Q: What does PBEsol give for AgYSTe (R3m)?
A: The E_f is -1.06 eV/atom.